Calculated properties

We ran r2SCAN on Y<sub>2</sub>Mn<sub>12</sub>GaGe<sub>11</sub> in P6mm and found that its Y 4d orbital occupancy per atom is 2.4, its centroid of the occupied Y 4d PDOS (E<sub>F</sub> = 0) is -2.94 eV, its Mn 3d orbital occupancy per atom is 5.9, its centroid of the occupied Mn 3d PDOS (E<sub>F</sub> = 0) is -2.06 eV, its Ga 4s orbital occupancy per atom is 1.2 and its centroid of the occupied Ga 4s PDOS (E<sub>F</sub> = 0) is -6.18 eV.
We ran r2SCAN on Hf<sub>2</sub>Zr<sub>2</sub>Ti<sub>3</sub> in C2/m and found that its Hf 5d orbital occupancy per atom is 3.1, its centroid of the occupied Hf 5d PDOS (E<sub>F</sub> = 0) is -1.57 eV, its Zr 4d orbital occupancy per atom is 3.3, its centroid of the occupied Zr 4d PDOS (E<sub>F</sub> = 0) is -1.47 eV, its Ti 3d orbital occupancy per atom is 2.8 and its centroid of the occupied Ti 3d PDOS (E<sub>F</sub> = 0) is -1.15 eV.
We ran r2SCAN on LiSiB<sub>6</sub> in Cmce and found that its Si 3p orbital occupancy per atom is 2.6, its band center ε_3p − E<sub>VBM</sub> of occupied Si states is -2.75 eV, its B 2p orbital occupancy per atom is 2.5 and its band center ε_2p − E<sub>VBM</sub> of occupied B states is -4.83 eV.
When YCu4Sn in F-43m is calculated with r2SCAN, the Y 4d orbital occupancy per atom is 2.4, the centroid of the occupied Y 4d PDOS (E<sub>F</sub> = 0) is -3.61 eV, the Cu 3d orbital occupancy per atom is 9.7, the centroid of the occupied Cu 3d PDOS (E<sub>F</sub> = 0) is -3.76 eV, the Sn 5s orbital occupancy per atom is 1.4 and the centroid of the occupied Sn 5s PDOS (E<sub>F</sub> = 0) is -8.35 eV.
When ScAgZnIn in F-43m is calculated with r2SCAN, the In 5s orbital occupancy per atom is 1.3, the centroid of the occupied In 5s PDOS (E<sub>F</sub> = 0) is -6.76 eV, the In 5p orbital occupancy per atom is 3.1 and the centroid of the occupied In 5p PDOS (E<sub>F</sub> = 0) is -3.37 eV.
We ran r2SCAN on CeAgAs<sub>2</sub> in P4/nmm and found that its Ce 5d orbital occupancy per atom is 2.2, its Ce 4f orbital occupancy per atom is 1.1, its centroid of the occupied Ce 4f PDOS (E<sub>F</sub> = 0) is -0.42 eV, its Ag 4d orbital occupancy per atom is 9.8, its centroid of the occupied Ag 4d PDOS (E<sub>F</sub> = 0) is -4.85 eV and its As 4s orbital occupancy per atom is 1.6.
We ran r2SCAN on RbSc(SeO<sub>3</sub>)<sub>2</sub> in P6<sub>3</sub>mc and found that its O 2p orbital occupancy per atom is 4.9 and its band center ε_2p − E<sub>VBM</sub> of occupied O states is -2.36 eV.
When LaZnSn in P-6m2 is calculated with r2SCAN, the Sn 5s orbital occupancy per atom is 1.4, the centroid of the occupied Sn 5s PDOS (E<sub>F</sub> = 0) is -7.68 eV, the Sn 5p orbital occupancy per atom is 3.4 and the centroid of the occupied Sn 5p PDOS (E<sub>F</sub> = 0) is -2.24 eV.
We ran r2SCAN on Sr<sub>2</sub>Pt<sub>3</sub>CuAl<sub>4</sub> in P-4m2 and found that its Pt 5d orbital occupancy per atom is 9.2, its centroid of the occupied Pt 5d PDOS (E<sub>F</sub> = 0) is -3.77 eV, its Cu 3d orbital occupancy per atom is 9.8, its centroid of the occupied Cu 3d PDOS (E<sub>F</sub> = 0) is -3.37 eV, its Al 3p orbital occupancy per atom is 2.3 and its centroid of the occupied Al 3p PDOS (E<sub>F</sub> = 0) is -3.15 eV.
We ran r2SCAN on RbEuZrF<sub>7</sub> in Cmcm and found that its Zr 4d orbital occupancy per atom is 1.5, its band center ε_4d − E<sub>VBM</sub> of occupied Zr states is -9.10 eV, its F 2p orbital occupancy per atom is 5.6 and its band center ε_2p − E<sub>VBM</sub> of occupied F states is -8.00 eV.
When WFeRhIr in I-4m2 is calculated with r2SCAN, the W 5d orbital occupancy per atom is 4.9, the centroid of the occupied W 5d PDOS (E<sub>F</sub> = 0) is -3.39 eV, the Fe 3d orbital occupancy per atom is 6.6, the centroid of the occupied Fe 3d PDOS (E<sub>F</sub> = 0) is -3.01 eV, the Rh 4d orbital occupancy per atom is 8.2 and the centroid of the occupied Rh 4d PDOS (E<sub>F</sub> = 0) is -3.24 eV.
When C<sub>8</sub>H<sub>6</sub>N<sub>2</sub>S<sub>3</sub> in P2<sub>1</sub>/c is calculated with r2SCAN+rVV10, the C 2p orbital occupancy per atom is 2.6, the band center ε_2p − E<sub>VBM</sub> of occupied C states is -5.63 eV, the H 1s orbital occupancy per atom is 0.6, the band center ε_1s − E<sub>VBM</sub> of occupied H states is -7.15 eV, the N 2p orbital occupancy per atom is 3.7 and the band center ε_2p − E<sub>VBM</sub> of occupied N states is -6.53 eV.
We ran r2SCAN+rVV10 on Ba<sub>4</sub>Ir<sub>2</sub>CuZn in P-6m2 and found that its Ba 5p orbital occupancy per atom is 6.0, its centroid of the occupied Ba 5p PDOS (E<sub>F</sub> = 0) is -14.02 eV, its Ir 5d orbital occupancy per atom is 8.7, its centroid of the occupied Ir 5d PDOS (E<sub>F</sub> = 0) is -2.07 eV, its Cu 3d orbital occupancy per atom is 9.8 and its centroid of the occupied Cu 3d PDOS (E<sub>F</sub> = 0) is -3.00 eV.
We ran r2SCAN on Rb<sub>2</sub>CdP<sub>2</sub>O<sub>7</sub> in P2<sub>1</sub>/c and found that its O 2p orbital occupancy per atom is 5.1 and its band center ε_2p − E<sub>VBM</sub> of occupied O states is -2.50 eV.
When La6Cu2Zn in Immm is calculated with r2SCAN, the La 5d orbital occupancy per atom is 2.4, the centroid of the occupied La 5d PDOS (E<sub>F</sub> = 0) is -1.27 eV, the La 4f orbital occupancy per atom is 0.1, the centroid of the occupied La 4f PDOS (E<sub>F</sub> = 0) is -1.06 eV, the Cu 3d orbital occupancy per atom is 9.6 and the centroid of the occupied Cu 3d PDOS (E<sub>F</sub> = 0) is -3.39 eV.
We ran r2SCAN on Li<sub>2</sub>(UO<sub>2</sub>)<sub>3</sub>(P<sub>2</sub>O<sub>7</sub>)<sub>2</sub> in P-1 and found that its U 6d orbital occupancy per atom is 1.7, its band center ε_6d − E<sub>VBM</sub> of occupied U states is -3.23 eV, its U 5f orbital occupancy per atom is 2.6, its band center ε_5f − E<sub>VBM</sub> of occupied U states is -1.53 eV, its P 3p orbital occupancy per atom is 1.1 and its band center ε_3p − E<sub>VBM</sub> of occupied P states is -5.17 eV.
We ran r2SCAN on Ba<sub>5</sub>Ru<sub>2</sub>O<sub>10</sub> in P6<sub>3</sub>/mmc and found that its Ba 5p orbital occupancy per atom is 5.9, its band center ε_5p − E<sub>VBM</sub> of occupied Ba states is -11.42 eV, its Ru 4d orbital occupancy per atom is 5.6, its band center ε_4d − E<sub>VBM</sub> of occupied Ru states is -4.23 eV, its O 2p orbital occupancy per atom is 5.1 and its band center ε_2p − E<sub>VBM</sub> of occupied O states is -2.56 eV.
We ran r2SCAN on Ni<sub>3</sub>CuGa<sub>2</sub> in P4/mmm and found that its Ni 3d orbital occupancy per atom is 8.9, its centroid of the occupied Ni 3d PDOS (E<sub>F</sub> = 0) is -2.07 eV, its Cu 3d orbital occupancy per atom is 9.7, its centroid of the occupied Cu 3d PDOS (E<sub>F</sub> = 0) is -3.02 eV, its Ga 4s orbital occupancy per atom is 1.1 and its centroid of the occupied Ga 4s PDOS (E<sub>F</sub> = 0) is -7.82 eV.
When Ca7In2Ga in C2/c is calculated with r2SCAN, the Ga 4p orbital occupancy per atom is 3.7 and the centroid of the occupied Ga 4p PDOS (E<sub>F</sub> = 0) is -1.01 eV.
When Lu<sub>2</sub>Si<sub>2</sub>O<sub>7</sub> in P2<sub>1</sub>/c is calculated with r2SCAN, the Lu 5d orbital occupancy per atom is 1.1, the band center ε_5d − E<sub>VBM</sub> of occupied Lu states is -2.87 eV, the Lu 4f orbital occupancy per atom is 14, the band center ε_4f − E<sub>VBM</sub> of occupied Lu states is -1.46 eV, the Si 3p orbital occupancy per atom is 0.9 and the band center ε_3p − E<sub>VBM</sub> of occupied Si states is -4.09 eV.
When RbZnUTe3 in P21/m is calculated with r2SCAN+rVV10, the Rb 4p orbital occupancy per atom is 6.0, the band center ε_4p − E<sub>VBM</sub> of occupied Rb states is -12.50 eV, the Zn 3d orbital occupancy per atom is 10, the band center ε_3d − E<sub>VBM</sub> of occupied Zn states is -8.40 eV, the U 6d orbital occupancy per atom is 2.1 and the U 5f orbital occupancy per atom is 3.2.
We ran r2SCAN on LaZrF7 in P21 and found that its F 2p orbital occupancy per atom is 5.5 and its band center ε_2p − E<sub>VBM</sub> of occupied F states is -1.37 eV.
When YVMnGe<sub>2</sub> in I-4m2 is calculated with r2SCAN, the Y 4d orbital occupancy per atom is 2.1, the centroid of the occupied Y 4d PDOS (E<sub>F</sub> = 0) is -2.60 eV, the V 3d orbital occupancy per atom is 3.9, the centroid of the occupied V 3d PDOS (E<sub>F</sub> = 0) is -1.61 eV, the Mn 3d orbital occupancy per atom is 5.7 and the centroid of the occupied Mn 3d PDOS (E<sub>F</sub> = 0) is -2.83 eV.
When Cu<sub>5</sub>InGe in P4/mmm is calculated with r2SCAN, the Ge 4s orbital occupancy per atom is 1.5, the centroid of the occupied Ge 4s PDOS (E<sub>F</sub> = 0) is -9.45 eV, the Ge 4p orbital occupancy per atom is 3.6 and the centroid of the occupied Ge 4p PDOS (E<sub>F</sub> = 0) is -3.90 eV.
When AuSbS<sub>2</sub> in P-1 is calculated with r2SCAN+rVV10, the Au 5d orbital occupancy per atom is 9.5, the band center ε_5d − E<sub>VBM</sub> of occupied Au states is -3.10 eV, the Sb 5s orbital occupancy per atom is 1.8, the band center ε_5s − E<sub>VBM</sub> of occupied Sb states is -8.27 eV, the Sb 5p orbital occupancy per atom is 2.5 and the S 3p orbital occupancy per atom is 4.6.
When CsTiP<sub>2</sub>O<sub>7</sub> in P2<sub>1</sub>/c is calculated with r2SCAN+U, the Cs 5p orbital occupancy per atom is 6.0, the band center ε_5p − E<sub>VBM</sub> of occupied Cs states is -8.22 eV, the Ti 3d orbital occupancy per atom is 2.0, the band center ε_3d − E<sub>VBM</sub> of occupied Ti states is -3.26 eV, the P 3p orbital occupancy per atom is 1.0 and the band center ε_3p − E<sub>VBM</sub> of occupied P states is -7.36 eV.
We ran r2SCAN on Y<sub>8</sub>CP<sub>3</sub>S<sub>3</sub> in R-3m and found that its Y 4d orbital occupancy per atom is 2.0, its C 2p orbital occupancy per atom is 3.4, its centroid of the occupied C 2p PDOS (E<sub>F</sub> = 0) is -2.19 eV, its P 3p orbital occupancy per atom is 3.9, its centroid of the occupied P 3p PDOS (E<sub>F</sub> = 0) is -3.18 eV and its S 3p orbital occupancy per atom is 4.7.
We ran r2SCAN+rVV10 on C<sub>7</sub>H<sub>8</sub>CuIN<sub>2</sub>O in P-1 and found that its N 2p orbital occupancy per atom is 3.3, its band center ε_2p − E<sub>VBM</sub> of occupied N states is -6.00 eV, its H 1s orbital occupancy per atom is 0.6, its band center ε_1s − E<sub>VBM</sub> of occupied H states is -6.60 eV, its Cu 3d orbital occupancy per atom is 9.7 and its band center ε_3d − E<sub>VBM</sub> of occupied Cu states is -1.01 eV.
We ran r2SCAN on CaC2-type YbC<sub>2</sub> and found that its Yb 5d orbital occupancy per atom is 1.6, its Yb 4f orbital occupancy per atom is 13.6, its centroid of the occupied Yb 4f PDOS (E<sub>F</sub> = 0) is -0.55 eV, its C 2p orbital occupancy per atom is 3.0 and its centroid of the occupied C 2p PDOS (E<sub>F</sub> = 0) is -4.54 eV.
We ran r2SCAN+U on MgV2(PO4)2 in C2/c and found that its V 3d orbital occupancy per atom is 3.5, its band center ε_3d − E<sub>VBM</sub> of occupied V states is -1.31 eV, its P 3p orbital occupancy per atom is 1.0, its band center ε_3p − E<sub>VBM</sub> of occupied P states is -8.22 eV, its O 2p orbital occupancy per atom is 5.1 and its band center ε_2p − E<sub>VBM</sub> of occupied O states is -5.96 eV.
We ran r2SCAN on Sc<sub>3</sub>RhIr<sub>2</sub>Sn<sub>3</sub> in P-62m and found that its Sc 3d orbital occupancy per atom is 1.8, its centroid of the occupied Sc 3d PDOS (E<sub>F</sub> = 0) is -2.16 eV, its Rh 4d orbital occupancy per atom is 8.5, its centroid of the occupied Rh 4d PDOS (E<sub>F</sub> = 0) is -2.67 eV, its Ir 5d orbital occupancy per atom is 8.1 and its centroid of the occupied Ir 5d PDOS (E<sub>F</sub> = 0) is -2.48 eV.
When Sc<sub>7</sub>C<sub>2</sub>Sb<sub>3</sub> in Cmmm is calculated with r2SCAN, the Sb 5p orbital occupancy per atom is 3.9 and the centroid of the occupied Sb 5p PDOS (E<sub>F</sub> = 0) is -3.60 eV.